DFT results

- gaseous Ta(O)H(OiPr)2⁻, doublet, anion of: hydridodiisopropoxooxotantalum: ωB97X-D3(BJ) (remark: the ion is at best metastable) largest O-Ta-O angle 121 degrees